Calculations on LaGe2TaO8 in I-4m2 with PBEsol yield an electron band mass of 0.43 m_0.
Calculations on LiH3S2 in C2/m, No. 12 with DD-PBE0 yield a calculated band-gap energy of 6.55 eV.
With r2SCAN+D3(BJ), we obtain for LuBi3O4Br4 in I4mm, No. 107 a calculated density of 7.963 g cm⁻³, a mean nearest-neighbour distance of 2.552 Å, an a of 5.482 Å, a c-axis length of 16.45 Å, a mean bond length at the Lu site for 4-fold coordination of 2.218 Å and a mean bond length at the Bi site for 4-fold coordination of 2.308 Å.
Calculations on Ba2CaLaSb2 in P-4m2, No. 115 with HSE06 yield a heat of formation of -0.93 eV/atom.
Calculations on CsK4CuO2Se in P4/mmm, No. 123 (ε_[001] = +1.5%, uniaxial) with r2SCAN yield an a of 5.283 Å, a c-axis length of 9.453 Å, a calculated density of 2.919 g cm⁻³, a mean nearest-neighbour distance of 2.516 Å, a minimum distance from Cs to its nearest neighbors of 2.941 Å and a largest Cs–ligand distance in the first coordination shell of 2.941 Å.
With PBEsol, we obtain for Ca2LaLu in P4mm, No. 99 a heat of formation of 0.07 eV/atom.
Calculations on Al4N3P in P3m1, No. 156 with MACE-MPA-0 (machine-learned potential) (remark: without LO-TO splitting) yield a highest optical phonon frequency at Γ of 747 cm^-1.
Calculations on RbCl3 in R-3m, No. 166 with HSE06 yield a calculated density of 1.789 g cm⁻³, a mean nearest-neighbour distance of 2.541 Å, an a of 5.383 Å and a mean distance between the rubidium site and the 6 closest atoms of 3.361 Å.
Calculations on La3YO8 in Cm, No. 8 with HSE06 yield a calculated band-gap energy of 5.30 eV.
With GW (G0W0 from r2SCAN), we obtain for Cs4RbCuO2Te in P4/mmm, No. 123 ([110], [001] shear strain component = +1.12%) a calculated minimum direct band gap of 1.728 eV.
With PET-OMat-S (machine-learned potential), we obtain for MgTiRu2 in P4/mmm, No. 123 a B0 of 144 GPa.
With PBEsol, we obtain for MgZr2Al in I4/mmm, No. 139 a lowest q = 0 optical phonon frequency ν_opt (minus sign if imaginary) of 127.5 cm^-1, a phonon-induced electrical resistivity parallel to the basal plane at 300 K of 24.07 μΩ-cm, a phonon contribution to the c-axis resistivity at 300 K of 61.64 μΩ-cm, a λep of 0.516 and an electron MFP at 300 K of 3.947 nm.
Calculations on RuWN in Imma, No. 74 with r2SCAN+SOC yield a heat of formation of 0.11 eV/atom.
With r2SCAN, we obtain for ZrRhCuSn in F-43m, No. 216 a mean atomic volume of 16.7 Å³/atom.
Calculations on divanadium hydride in I41/amd, No. 141 with PBEsol yield an a of 5.825 Å, a c-axis length of 6.590 Å, a calculated density of 6.114 g cm⁻³ and a mean nearest-neighbour distance of 1.774 Å. In experiments on it, a = 6.001, c = 6.619 Å (β1, tetragonal).
Calculations on ZrAsSe in Immm, No. 71 with r2SCAN+SOC yield a mean atomic volume of 20.7 Å³/atom.